FeBa3O4 (R-3c, rhombohedral) by r2SCAN+U -> closest Fe–O contact distance 1.87 Å, closest Ba–O contact distance 2.73 Å
Ga4Sc2Y (I4/mmm, tetragonal) by DFT (r2SCAN) -> NN Ga–Ga separation 2.61 Å, closest Sc–Ga contact distance 2.89 Å, closest Y–Ga contact distance 2.96 Å
L10 PdAu (P4/mmm) by DFT (r2SCAN) -> closest Pd–Au contact distance 2.84 Å
Ir2Ru (I4/mmm, tetragonal) by DFT (r2SCAN) -> closest Ru–Ir contact distance 2.68 Å